Computed values

monoclinic Sr$_4$NiCo$_2$O$_9$ in Cm, #8 | r2SCAN meta-GGA | V/N 12.6 Å3/atom
BOF in Cmc21 | r2SCAN+rVV10 | total magnetic moment per atom 0.00 μ_B/atom